At the r2SCAN+rVV10 level, a 5-atom Au cluster on bare α-Al2O3(0001) (lowest heaped or upright form) shows a shortest Au-Au distance within the cluster of 2.53 Å, a shortest distance to a surface O atom of 2.11 Å, a net Bader charge on the cluster of -0.35 e, a net Hirshfeld spin moment on the cluster of 0.8 μB and an adhesion energy against the free cluster frozen in this shape (positive if bound) of 4.64 eV.

At the r2SCAN+rVV10 level, a 5-atom Au cluster on Ru(0001), with a full layer of H in fcc hollows (most stable three-dimensional or standing geometry) shows a shortest Au-Au distance within the cluster of 2.66 Å, a shortest distance to a surface H atom of 1.95 Å, a net Bader charge on the cluster of -0.22 e, a net Hirshfeld spin moment on the cluster of 0.0 μB and an adhesion energy against the free cluster frozen in this shape (positive if bound) of 6.17 eV.

According to r2SCAN+rVV10, Au_2 cluster on the clean TiC(100) surface (most stable three-dimensional or standing geometry) has a shortest Au-Au distance within the cluster of 2.49 Å, a shortest distance to a surface C atom of 2.06 Å, a net Bader charge on the cluster of -0.39 e, a net Hirshfeld spin moment on the cluster of 0.0 μB and an adhesion energy against the free cluster frozen in this shape (positive if bound) of 2.92 eV.

According to r2SCAN+rVV10, Au_3 on TiN(111) whose next N layer is fully replaced by NH (lowest-energy flat-lying configuration) (remark: an idealized termination) has a shortest Au-Au distance within the cluster of 2.54 Å, a shortest distance to a surface H atom of 2.30 Å, a net Bader charge on the cluster of -0.66 e, a net Hirshfeld spin moment on the cluster of 0.0 μB and an adhesion energy against the free cluster frozen in this shape (positive if bound) of 3.04 eV.

At the DFT (PBEsol) level, cluster of 5 Au atoms on Rh(111) (lowest-energy flat-lying configuration) shows a shortest Au-Au distance within the cluster of 2.74 Å, a shortest distance to a surface Rh atom of 2.66 Å, a net Bader charge on the cluster of -0.54 e, a net Hirshfeld spin moment on the cluster of 0.0 μB and an adhesion energy against the free cluster frozen in this shape (positive if bound) of 8.95 eV.

According to r2SCAN+rVV10, Au_3 cluster on the clean AlN(10-10) surface (most stable three-dimensional or standing geometry) has a shortest Au-Au distance within the cluster of 2.55 Å, a shortest distance to a surface N atom of 2.17 Å, a net Bader charge on the cluster of -0.66 e, a net Hirshfeld spin moment on the cluster of 0.7 μB and an adhesion energy against the free cluster frozen in this shape (positive if bound) of 4.58 eV.

According to r2SCAN+rVV10, a 3-atom Au nanocluster on the Si(100)-(2×1) surface whose dimer atoms are each terminated by one H (most stable isomer identified, with any surface reaction) (remark: it reacts with the surface, and a lower structure may well be missing) has a shortest Au-Au distance within the cluster of 2.69 Å, a shortest distance to a surface H atom of 1.60 Å, a net Bader charge on the cluster of -1.29 e, a net Hirshfeld spin moment on the cluster of 0.5 μB and an adhesion energy against the free cluster frozen in this shape (positive if bound) of 4.90 eV.